Calculated properties

Q: What does r2SCAN+D3(BJ) give for VTe4 (C2/c)?
A: The DOS near E_F (about ±0.4 eV) is 0.427 states/eV per atom.

Task: estimate the PBEsol result for WMo2N3 (C2/m) (+1.8% shear deformation between [100] and [010]).
Answer: DOS near E_F (about ±0.4 eV) 0.453 states/eV per atom, ΔE vs. the undeformed cell 2.734 meV atom⁻¹ and shear stress σ_s 4.972 GPa

Task: estimate the PBE result for Hf3Mo2CrN6 (P3m1) (remark: not the ground state).
Answer: DOS near E_F (about ±0.4 eV) 0.410 states/eV per atom, spin polarization near the Fermi level 5.05 % and largest local spin magnetic moment μ_spin 1.990 Bohr magnetons

Q: What does LDA give for NiZn5O6 (P3m1) ((0001) biaxial strain, ε = +2%)?
A: The DOS near E_F (about ±0.4 eV) is 0.195 states/eV per atom, the spin polarization near the Fermi level is -71.25 % and the largest local spin magnetic moment μ_spin is 1.525 Bohr magnetons.